Q: What does B2GP-PLYP-D3(BJ)//ωB97X-D3(BJ) give for the gas-phase dissociative ionization e⁻ + ZnEt2(OH2) → ZnEt2⁺ + H2O + 2 e⁻ (remark: not checked against measurements)?
A: The thermochemical onset at 0 K is 8.28 eV.

Task: estimate the ωB97M-V//ωB97X-D3(BJ) result for the MoI4 + I⁺ + 2e⁻ channel in the electron ionization of gas-phase MoI5 (remark: not checked against measurements; includes a large, rough spin-orbit shift).
Answer: thermochemical onset at 0 K 10.69 eV